DFT results

| formula | symmetry | theory | redness minus yellowness (a* − b*) |
|---|---|---|---|
| Sc3ZrO | P4/mmm | r2SCAN | 3.9 |
| La5GaTe4 | I4/m | r2SCAN+rVV10 | -7.7 |
| Zn2Ni6C | Fm-3m, no. 225 | r2SCAN | -9.0 |
| BiLa3Te2 | Cmmm, no. 65 | r2SCAN | 3.6 |